{"compound": "RbBr2Cl", "space_group": "P4/mmm, No. 123", "method": "PBE", "formation enthalpy [eV/atom]": -1.08}
{"compound": "Ba3Al3SiGe2", "space_group": "R32", "method": "SevenNet-0 (machine-learned potential)", "formation enthalpy [eV/atom]": -0.49}
{"compound": "CsPbBrCl2 perovskite", "space_group": "P4/mmm, No. 123", "method": "PBE", "formation enthalpy [eV/atom]": -1.51}
{"compound": "pyrochlore gadolinium pyrogermanate", "method": "PBE+U", "formation enthalpy [eV/atom]": -2.98}
{"compound": "TaMnFe4", "space_group": "P-6m2, No. 187", "method": "SevenNet-l3i5 (machine-learned potential)", "formation enthalpy [eV/atom]": -0.11}
{"compound": "ordered W0.875Mo0.125", "space_group": "P-4m2, No. 115", "method": "PBEsol", "formation enthalpy [eV/atom]": 0.09}
{"compound": "BePbAs2", "space_group": "R3m", "method": "PBEsol+D3(BJ)", "remark": "doubtful: it includes the strain energy of another functional's geometry", "formation enthalpy [eV/atom]": 0.15}
{"compound": "LuTbCr4", "space_group": "F-43m", "method": "SevenNet-0 (machine-learned potential)", "formation enthalpy [eV/atom]": 0.14}
{"compound": "MgCu2VO4", "space_group": "P-6m2, No. 187", "method": "AM05", "remark": "doubtful: it includes the strain energy of another functional's geometry", "formation enthalpy [eV/atom]": -1.41}
{"compound": "Ta4Si3Ge", "space_group": "Pmmm", "method": "TPSS", "remark": "doubtful: it includes the strain energy of another functional's geometry", "formation enthalpy [eV/atom]": -0.23}
{"compound": "MoBiI", "space_group": "P-6m2", "method": "rev-vdW-DF2", "formation enthalpy [eV/atom]": 0.28}
{"compound": "Sn2CSi", "space_group": "P2_1/m, No. 11", "method": "MACE-MPA-0 (machine-learned potential)", "formation enthalpy [eV/atom]": 0.43}
{"compound": "HfTiTe4", "space_group": "Pc", "method": "PBEsol", "formation enthalpy [eV/atom]": -0.57}
{"compound": "Be3CS", "space_group": "P3m1, No. 156", "method": "PBE+D2", "remark": "doubtful: it includes the strain energy of another functional's geometry", "formation enthalpy [eV/atom]": -0.14}
{"compound": "Co10Pt5Ni", "space_group": "Pm, No. 6", "method": "PBEsol", "formation enthalpy [eV/atom]": -0.05}
{"compound": "Bi2Ga2Al2Se9", "space_group": "Pbam", "method": "PBE+D3(BJ)", "remark": "doubtful: it includes the strain energy of another functional's geometry", "formation enthalpy [eV/atom]": -0.43}